* hexagonal TaSi2 in No. 180, Rh_Ta defect, rich limits set by the pure elements or spontaneous vacancies, ignoring other compounds: optB86b-vdW on r²SCAN geometries (remark: not checked against measurements) solution energy of Rh under Ta-rich conditions, relative to bulk Rh 0.94 eV, solution energy of Rh under Si-rich conditions, relative to bulk Rh -0.42 eV
* hexagonal TaB2 in No. 191, Rh_i defect: r²SCAN (remark: not checked against measurements; the ideal crystal is unstable in this method; it pushes an atom of B off its site) solution energy of Rh relative to bulk Rh 5.58 eV
* Ti2AlC in P63/mmc, Fe on C's site: optB86b-vdW on r²SCAN geometries (remark: not checked against measurements) solution energy of Fe relative to bulk Fe and diamond 4.83 eV
* hexagonal MoP in No. 187, Cd_Mo defect, rich limits set by the pure elements or spontaneous vacancies, ignoring other compounds: r²SCAN (remark: not checked against measurements) solution energy of Cd under Mo-rich conditions, relative to bulk Cd 3.70 eV, solution energy of Cd under P-rich conditions, relative to bulk Cd 2.28 eV
* single Mo impurity atom in low-density glassy SiO2, charge 0, mean over cells' lowest sites: PBEsol on r²SCAN geometries (remark: not checked against measurements; the glass is a bond-switching model) solution energy relative to bulk Mo 5.61 eV, solution energy relative to a free Mo atom -1.50 eV
* Co atom inserted into amorphous Na2Si2O5, charge +3, Fermi level at mid-gap, mean over cells' lowest sites: r²SCAN (remark: not checked against measurements; a learned potential made the glass) solution energy relative to bulk Co 3.95 eV, solution energy relative to a free Co atom -0.68 eV
* Rh atom inserted into amorphous TiO2, charge +2, Fermi level at mid-gap, mean over cells' lowest sites: HSE06 on r²SCAN geometries (remark: not checked against measurements; a learned potential made the glass) solution energy relative to a free Rh atom -4.91 eV
* amorphous In2O3, one H2 molecule, at one cell's lowest site, centred 2.14 Å from the nearest atom of the undisturbed glass, closest contact H to O 1.98 Å: rev-vdW-DF2 on r²SCAN+rVV10 geometries (remark: not checked against measurements; a learned potential made the glass; for the intact gas, which may also react with the glass) insertion energy (from the gas phase, negative when bound) 0.64 eV
* hexagonal TiB2 in No. 191, La_Ti defect: optB86b-vdW on r²SCAN geometries (remark: not checked against measurements; may not be converged with the cell's size) heat of solution of lanthanum (references: bulk La and bulk Ti) 7.11 eV
* tetragonal Nb4N3 in No. 139, Cd_N defect, the lowest of the inequivalent sites, rich limits set by the pure elements or spontaneous vacancies, ignoring other compounds: r²SCAN (remark: not checked against measurements) solution energy of Cd under Nb-rich conditions, relative to bulk Cd 7.08 eV, solution energy of Cd under N-rich conditions, relative to bulk Cd 9.25 eV
* hexagonal NbSi2 in No. 180, Au_Nb defect: RPBE on r²SCAN geometries (remark: not checked against measurements) heat of solution of gold (references: bulk Au and bulk Nb) 3.43 eV
* tetragonal MoSi2 in No. 139, Ca_Mo defect, rich limits set by the pure elements or spontaneous vacancies, ignoring other compounds: RPBE on r²SCAN geometries (remark: not checked against measurements; may not be converged with the cell's size) solution energy of Ca under Mo-rich conditions, relative to bulk Ca 4.46 eV, solution energy of Ca under Si-rich conditions, relative to bulk Ca 3.08 eV
* orthorhombic ZrSi2 in No. 63, bound B–vacancy pair, with the vacancy on the Si site,, the lowest of the inequivalent Si sites, B next to 2 Si, including the vacancy's formation, B taken from B2H6 with release of H2, removed Si referred to the pure element: r²SCAN (remark: not checked against measurements) solution energy E_sol excluding zero-point energy 0.39 eV, solution energy E_sol including zero-point energy 0.03 eV
* Mo2C in Pbcn, Re on Mo's site, rich limits set by the pure elements or spontaneous vacancies, ignoring other compounds: RPBE on r²SCAN geometries (remark: not checked against measurements) solution energy of Re under Mo-rich conditions, relative to bulk Re 0.55 eV, solution energy of Re under C-rich conditions, relative to bulk Re 0.27 eV
* hexagonal MoC in No. 187, Pt_i defect: PBEsol on r²SCAN geometries (remark: not checked against measurements; it pushes an atom of C off its site) solution energy of Pt relative to bulk Pt 9.74 eV
* amorphous phase of LaAlO3, one N2 molecule, at one cell's lowest site, centred 2.5 Å from the nearest atom of the undisturbed glass, closest contact N to O 2.54 Å: r²SCAN on r²SCAN+rVV10 geometries (remark: not checked against measurements; a learned potential made the glass) insertion energy (from the gas phase, negative when bound) 0.90 eV